First-principles data

rev-vdW-DF2 gives TiH(NH2)F* on N/Ti-terminated TiN(100) a closest Ti(ads)–N(surf) contact of 1.90 angstrom, a shortest Ti(adsorbate)–Ti(surface) bond length of 2.91 angstrom, a closest F(ads)–Ti(surf) contact of 2.29 angstrom, a closest H(ads)–Ti(surf) contact of 1.92 angstrom, a closest N(ads)–Ti(surf) contact of 2.27 angstrom and a r(Ti–F) within the adsorbate of 1.90 angstrom.